tetragonal TiWPtAl [P4mm, no. 99]; SevenNet-l3i5 (machine-learned potential); formation energy -0.56 eV/atom